DFT results

cubic zinc-blende ZnO with Y substituted on 8.33% of the cation sites and 4.17% of the cation sites left vacant for charge compensation, no applied stress, one SQS realization with cell contents Zn42Y4O48 by r2SCAN+rVV10 (remark: not checked against measurements) → energy relative to the wurtzite-type (B4) structure 7.4 meV per formula unit
layered hexagonal (held flat) ZnO with Hf on 4.17% of the cation sites and compensating vacancies on 4.17% of the cation sites, stress-free, one quasi-random Zn44Hf2O48 cell by LDA (remark: not checked against measurements) → energy relative to the wurtzite-type (B4) structure 84.5 meV per formula unit
zinc blende AlN with Be on 8.33% of the cation sites and Hf on 8.33% of the cation sites, stress-free, one quasi-random Al40Be4Hf4N48 cell by LDA (remark: not checked against measurements) → energy relative to the wurtzite-type (B4) structure 41.5 meV per formula unit
sphalerite-type Al0.67Sc0.33N with 2.08% Hf occupancy of the cation sites and 2.08% C occupancy of the anion sites, no applied stress, one SQS realization with cell contents Al31Sc16HfCN47 by r2SCAN+rVV10 (remark: not checked against measurements) → energy relative to the wurtzite-type (B4) structure 111.7 meV per formula unit
layered hexagonal (held flat) AlN with Mg on 12.5% of the cation sites and Hf on 12.5% of the cation sites, with the dopants filling adjacent basal planes in turn, Al36Mg6Hf6N48 supercell, zero stress by r²SCAN (remark: not checked against measurements) → energy relative to the wurtzite-type (B4) structure 168.6 meV per formula unit
Ga/Y co-doped rocksalt AlN with 16.7% Ga and 16.7% Y on the cation sites, no applied stress, one SQS realization with cell contents Al32Ga8Y8N48 by HSE06 on r2SCAN+rVV10 geometries (remark: the same calculation in r2SCAN+rVV10 missed its lab check) → energy relative to the wurtzite-type (B4) structure 402.3 meV per formula unit
cubic zinc-blende ZnO with Al substituted on 12.5% of the cation sites and 6.25% of the cation sites left vacant for charge compensation, no applied stress, one SQS realization with cell contents Zn39Al6O48 by r2SCAN+rVV10 (remark: not checked against measurements) → energy relative to the wurtzite-type (B4) structure 23.6 meV per formula unit
layered hexagonal (held flat) ZnO with Li on 16.7% of the cation sites and Y on 16.7% of the cation sites, stress-free, one quasi-random Zn32Li8Y8O48 cell by r2SCAN+rVV10 (remark: not checked against measurements) → energy relative to the wurtzite-type (B4) structure 59.3 meV per formula unit